Calculated properties

[r2SCAN] Sr3Ga2SbO9 [P-3m1, No. 164]: ΔE_f = -2.37 eV/atom
[r2SCAN] RaZr(PO4)2 [C2/m, No. 12]: ΔE_f = -3.07 eV/atom
[r2SCAN+rVV10] LiSrSb [Pnma, No. 62]: ΔE_f = -1.14 eV/atom
[r2SCAN] HfP2 [P4/nmm, No. 129]: ΔE_f = -0.98 eV/atom
[r2SCAN] HfMn6GaSn5 [P-6m2, No. 187]: ΔE_f = -0.12 eV/atom
[r2SCAN] HfPt12Sn3 [P4/mmm, No. 123]: ΔE_f = -0.59 eV/atom
[r2SCAN+rVV10] Cs2AuBr7 [I4/mmm]: ΔE_f = -0.98 eV/atom
[r2SCAN] FeNi2InC [P4/mmm, No. 123]: ΔE_f = 0.00 eV/atom
[r2SCAN] Zr6IrSn [Pm-3, No. 200]: ΔE_f = -0.42 eV/atom
[r2SCAN+U+rVV10] Cs2MoBrCl5 [I4mm, No. 107]: ΔE_f = -1.69 eV/atom
[r2SCAN] Sr2MgCu4Ga3 [P-4m2, No. 115]: ΔE_f = -0.25 eV/atom
[r2SCAN+rVV10] C12H36Cl2MoP4 [I-42m, No. 121]: ΔE_f = -0.27 eV/atom
[r2SCAN+rVV10] Cu2MnTe3 [P2_1/m, No. 11]: ΔE_f = -0.23 eV/atom
[r2SCAN+rVV10] Rb2GdYS4 [P-3m1, No. 164]: ΔE_f = -2.16 eV/atom
[r2SCAN+rVV10] MgRh2Bi4 [R-3m, No. 166]: ΔE_f = -0.21 eV/atom
[r2SCAN] Mg14FeGa [Amm2, No. 38]: ΔE_f = 0.06 eV/atom
[r2SCAN] NbCuZnAl [Pmmm]: ΔE_f = -0.24 eV/atom
[r2SCAN] Rb2Na4P6O18·6H2O [P-1, No. 2]: ΔE_f = -1.90 eV/atom
[r2SCAN] ScZrRhPd [F-43m, No. 216]: ΔE_f = -0.83 eV/atom
[r2SCAN+rVV10] CsScP2SeS6 [C2, No. 5]: ΔE_f = -0.99 eV/atom
[r2SCAN+U] Li2FeTeO6 [P1, No. 1]: ΔE_f = -1.57 eV/atom
[r2SCAN] Li2Sc2HfS6 [C2/m, No. 12]: ΔE_f = -1.96 eV/atom
[r2SCAN+rVV10] Rb3Pu3SnSe8 [R-3m, No. 166]: ΔE_f = -1.52 eV/atom
[r2SCAN] Ba3Zn2Ge4 [C2/m]: ΔE_f = -0.62 eV/atom